| Compound | Case | Functional | Remark | Initial-state Ga 1s core-level binding energy shift relative to the Ga average in the defect-free film [eV] | Defect-induced initial-state shift in the Ga 1s binding energy of the same atom [eV] |
|---|---|---|---|---|---|
| amorphous InGaZnO4 quenched at 3 K/ps | Ga atom (bonded to 5 O; 3.16 Å from the defect) at an O vacancy holding one H (charge -1; as H on metal; the missing O was bonded to 2 Ga and 2 Zn; nearest metals Zn at 1.3 Å, Zn at 1.6 Å, Ga at 2.3 Å, In at 2.8 Å and Ga at 3.2 Å) | DFT-r2SCAN | not checked against measurements; a learned potential made the glass; it may ionize in a larger cell; metals trap two of the electrons, and in HSE06 such forms are almost never as stable as charge +1; without the cell's charged background, about 0.2 eV higher per unit of positive charge; with the core hole its sign may differ | -0.24 | -0.16 |